{"formula": "Pt(111)/Pca2_1-Hf₀.₅Zr₀.₅O₂(111)/Pt(111) junction in short circuit", "case": "6 cation planes thick, ordered alloy, fcc Pt strained to fit the film, abrupt single-domain model, polarization counted from cubic fluorite, with Si in place of all the outermost cations at its top interface, polarized away from the top interface, planes counted from the interface that the polarization points away from", "xc": "r²SCAN+rVV10", "remark": "not checked against measurements; an electrode reconstructed; the film became distorted at an interface", "average atoms-in-molecules (AIM) charge per cation in cation layer 1 [e]": 3.17, "average atoms-in-molecules (AIM) charge per cation in cation layer 2 [e]": 2.68, "average atoms-in-molecules (AIM) charge per cation in cation layer 3 [e]": 2.68, "average atoms-in-molecules (AIM) charge per cation in cation layer 4 [e]": 2.67, "average atoms-in-molecules (AIM) charge per cation in cation layer 5 [e]": 2.67, "average atoms-in-molecules (AIM) charge per cation in cation layer 6 [e]": 2.59}
{"formula": "shorted MIM capacitor with a wurtzite Al₀.₆₇Sc₀.₃₃N(0001) dielectric and Mo(110) electrodes", "case": "8 cation planes thick, ordered alloy with zigzag chains of the rarer cation, bcc Mo strained to fit the film, single domain, with 1/3 O added for each outermost cation at its top interface, polarized away from the top interface, planes counted from the interface that the polarization points away from", "xc": "r²SCAN+rVV10", "remark": "not checked against measurements; an interface reacted", "average atoms-in-molecules (AIM) charge per cation in cation layer 1 [e]": 2.22, "average atoms-in-molecules (AIM) charge per cation in cation layer 2 [e]": 2.23, "average atoms-in-molecules (AIM) charge per cation in cation layer 3 [e]": 2.22, "average atoms-in-molecules (AIM) charge per cation in cation layer 4 [e]": 2.22, "average atoms-in-molecules (AIM) charge per cation in cation layer 5 [e]": 2.23, "average atoms-in-molecules (AIM) charge per cation in cation layer 6 [e]": 2.23}
{"formula": "a shorted capacitor of polar (Pca21) HfO2 (111) between V(111) electrodes", "case": "6 cation planes thick, bcc V strained to fit the film, abrupt single-domain model, polarization counted from cubic fluorite, planes counted from the interface that the polarization points away from", "xc": "r²SCAN+rVV10", "remark": "not checked against measurements; an electrode reconstructed", "average atoms-in-molecules (AIM) charge per cation in cation layer 1 [e]": 2.49, "average atoms-in-molecules (AIM) charge per cation in cation layer 2 [e]": 2.66, "average atoms-in-molecules (AIM) charge per cation in cation layer 3 [e]": 2.66, "average atoms-in-molecules (AIM) charge per cation in cation layer 4 [e]": 2.66, "average atoms-in-molecules (AIM) charge per cation in cation layer 5 [e]": 2.66, "average atoms-in-molecules (AIM) charge per cation in cation layer 6 [e]": 2.37}
{"formula": "short-circuited HfN(111)/ZnO(0001)/HfN(111) capacitor with a wurtzite film and Hf-terminated electrodes", "case": "8 cation planes thick, rock-salt HfN strained to fit the film, single domain, planes counted from the interface that the polarization points away from", "xc": "r²SCAN+rVV10", "remark": "not checked against measurements; an interface reacted", "average atoms-in-molecules (AIM) charge per cation in cation layer 1 [e]": 0.32, "average atoms-in-molecules (AIM) charge per cation in cation layer 2 [e]": 1.26, "average atoms-in-molecules (AIM) charge per cation in cation layer 3 [e]": 1.27, "average atoms-in-molecules (AIM) charge per cation in cation layer 4 [e]": 1.27, "average atoms-in-molecules (AIM) charge per cation in cation layer 5 [e]": 1.27, "average atoms-in-molecules (AIM) charge per cation in cation layer 6 [e]": 1.27}